DFT results

compound, space group, case, functional, remark, result, experiment
In2WO3, R-3, -, r2SCAN, -, volume 17.6 Å³/atom, -
BaSnNbN3, Pna2_1, -, "PET-MAD, harmonic, on a structure that the potential relaxed and DFT didn't", -, "lowest optical phonon at Γ (negative if imaginary) by a learned potential 56 cm⁻¹; highest phonon at Γ without the LO shift by a learned potential 880 cm⁻¹; lowest phonon among the waves that double the cell (negative if imaginary) by a learned potential 31 cm⁻¹; most imaginary phonon (negative, or 0 if there is none) by a learned potential 0 cm⁻¹; top of the phonon spectrum by a learned potential 885 cm⁻¹; mean phonon frequency by a learned potential 308 cm⁻¹", -
SeO2, P42/mbc, -, r2SCAN+rVV10, -, density 4.24 g/cm³; energy above competing phases -197 meV/atom; cohesive energy 3.55 eV/atom, density = 4.162 g/cm³ (selenolite)
Sr3Mo2Al3, Cmcm, -, r2SCAN, the magnetic order is undecided, largest atomic moment 0.07 μB; magnetisation 0.02 T; size of the spin polarisation at Fermi level 16 %, -
CuRh2O6, Pnnm, -, r2SCAN+U+rVV10, -, theoretical band gap 0.11 eV, -
NiAl5O6(OH)6, Pmn21, -, r2SCAN+U, the magnetic order is undecided, largest atomic moment 0.99 μB; magnetisation 0.07 T; lead of parallel spins over the best other order 0.0 meV per magnetic atom, -
KGaSe2, I-4m2, (110) surface, r2SCAN+rVV10, may be polar, surface energy 0.95 J/m2, -
Sc6MnNi, P2_1/m, -, r2SCAN, -, formation energy -0.13 eV/atom, -
BaW4O12, Im-3m, -, r2SCAN, -, shear modulus 141.9 GPa; Young's modulus 356 GPa, -
CrTeI, I41md, -, r2SCAN+rVV10 fit to orders, -, magnon bandwidth by the fit to orders 151 meV; Curie-Weiss temperature by the fit to orders 523 K; mean-field Curie temperature by the fit to orders 523 K; spin-wave stiffness by the fit to orders 125 meV Å², -
Mg4(BN2)(CN2)2F, P2_1/m, -, r2SCAN+rVV10, -, bulk modulus 92 GPa, -
BaZn2S3, Cc, -, r2SCAN, -, magnetic moment 0.00 μB/atom, -
Cu5ScO4, Pc, -, r2SCAN, -, largest atomic moment 0.56 μB; magnetisation 0.00 T; size of the spin polarisation at Fermi level 0.00 %; lead of parallel spins over the best other order -48 meV per magnetic atom, -
Sr2MgIrO6, I4/m, -, HSE06, -, formation energy -2.09 eV/atom, -
Ti4Cu8Al3Sn, Pm-3m, -, r2SCAN, -, volume 13.8 Å³/atom, -
Hf3O4, Imm2, -, r2SCAN, -, formation energy -3.15 eV/atom, -